Computed values

crystal  space group  method  average P-site bond length (4 nearest neighbors) [Å]
InGaAlP3  Cm  DFT (PBEsol)  2.423